First-principles data

Task: estimate the HSE06 result for Tl4Au4Se2TeS [Imm2, No. 44] (remark: without LO-TO splitting).
Answer: highest phonon wavenumber at q = 0 (without LO–TO splitting) 324 cm-1

Task: estimate the GAM result for AlB2-type tantalum diboride [P6/mmm, No. 191].
Answer: electronic density of states near the Fermi level (within about 0.4 eV) 0.307 states/eV per atom, direction-averaged Drude plasma frequency 9.300 eV, in-plane Drude plasma frequency 8.918 eV, ħω_p,c 10.02 eV, direction-averaged ρλ 5.950 10⁻¹⁶ Ω m² and basal-plane ρλ 6.436 10⁻¹⁶ Ω m²

Task: estimate the HSEsol result for SrLa3Al8 [P3m1, No. 156].
Answer: calculated energy band gap 0.0 eV

Q: What does SCAN+rVV10 give for MgSiAsP [I212121, No. 24] (remark: doubtful: it includes the strain energy of another functional's geometry)?
A: The mixing energy relative to MgSiP2 and MgSiAs2 in the I-42d structure is 5.094 meV/atom.

Q: What does r2SCAN give for KNaZn2P2 [P4mm, No. 99] (at the lattice parameters of RbNaZn2P2)?
A: The lowest ω_opt(Γ) (< 0 if imaginary) is 96.02 cm-1.

Task: estimate the MACE-MPA-0 (machine-learned potential) result for AlNbO4 (aluminum niobate) [I-4m2, No. 119] (I-4m2 starting geometry).
Answer: bulk elastic modulus 161 GPa

Task: estimate the PBEsol result for LaTe2 (lanthanum ditelluride) [C2/m, No. 12] (+0.75% axial strain in the [100] direction) (remark: doubtful).
Answer: static relative permittivity 27

Task: estimate the AM05 result for MgPt2Ni [Cmmm, No. 65] (strained +2.25% in shear between [010] and [100]).
Answer: electronic density of states near the Fermi level (within about 0.2 eV) 0.991 states/eV per atom, average electron speed at the Fermi level 3.564 10⁵ m/s, max. atomic spin moment ms 0.000 μB, E_strain 2.471 meV/atom and shear stress τ 2.558 GPa

Q: What does PBEsol give for SrAu2In5 [C2/m, No. 12]?
A: The density is 9.020 g/cm^3, the mean nearest-neighbour (NN) spacing is 2.815 Å, the a-axis lattice constant is 11.55 Å, the unit-cell edge length b is 8.227 Å, the c lattice constant is 4.410 Å and the interaxial angle β in the conventional cell is 111.9 deg.

Q: What does PBEsol give for MoSi2-type Zr2Pd?
A: The elastic stiffness coefficient c44 is 67.11 GPa, the VRH Poisson's ratio is 0.329, the polycrystalline longitudinal elastic wave velocity vl is 4.987 km s⁻¹, the transverse wave speed cT in a polycrystalline solid is 2.516 km s⁻¹ and the θD^el is 312.4 K.

Q: What does r2SCAN give for MgZn3Se3Te [P3m1, No. 156] (+0.5% (11-20) biaxial strain) (remark: without LO-TO splitting)?
A: The highest phonon wavenumber at q = 0 (without LO–TO splitting) is 303 cm-1.

Task: estimate the N12-SX result for KSnH [Ama2, No. 40] (-3% (001) biaxial strain) (remark: doubtful: the cells may differ in a second way, such as a distortion that only some of them made, so their differences needn't come from the stated change).
Answer: calculated Eg (direct) 1.419 eV